First-principles data

HSE06 with spin-orbit coupling where it matters, at 300 K predicts that Ba2SmInSe5 (space group Cmc2_1) (remark: without spin-orbit coupling) has a m*_DOS,e (HSE06) of 0.26 m_0.

HSE06 with spin-orbit coupling where it matters, at 300 K gives Be2Ge2Sb3P (space group C2) (carriers: both) a m*_DOS,e (HSE06) of 0.34 m_0 and a valence-band DOS effective mass md* from HSE06 of 0.25 m_0.

HSE06 with spin-orbit coupling where it matters, at 300 K gives Ag2ZnSiTe4 (space group I-4) (carriers: electrons) a m*_DOS,e (HSE06) of 0.13 m_0.

HSE06 with spin-orbit coupling where it matters, at 300 K predicts that Cu2ZnGeTe2S2 (space group C2) has a m*_DOS,e (HSE06) of 0.25 m_0.

HSE06 with spin-orbit coupling where it matters, at 300 K predicts that CdIn4I6 (space group P4/mnc) has a m*_DOS,e (HSE06) of 0.31 m_0.

HSE06 with spin-orbit coupling where it matters, at 300 K predicts that GaAlTe2 (space group P-6m2) has a m*_DOS,e (HSE06) of 1.03 m_0.

HSE06 with spin-orbit coupling where it matters, at 300 K predicts that Ga4SnSb2Se (space group I-42m) has a m*_DOS,e (HSE06) of 0.06 m_0.

HSE06 with spin-orbit coupling where it matters, at 300 K predicts that Ag2SiTe2Se (space group Cmc2_1) has a m*_DOS,e (HSE06) of 0.16 m_0.

HSE06 with spin-orbit coupling where it matters, at 300 K predicts that TlIn2GaTe4 (space group I222) has a m*_DOS,e (HSE06) of 0.74 m_0.

HSE06 with spin-orbit coupling where it matters, at 300 K predicts that Ag2InAlSe4 (space group I-4) has a m*_DOS,e (HSE06) of 0.14 m_0.

HSE06 with spin-orbit coupling where it matters, at 300 K predicts that CuAl3Sb2Se2 (space group P-4m2) has a m*_DOS,e (HSE06) of 0.16 m_0.

HSE06 with spin-orbit coupling where it matters, at 300 K gives TlSrCl3 (space group Pnma) (carriers: electrons) a m*_DOS,e (HSE06) of 2.49 m_0.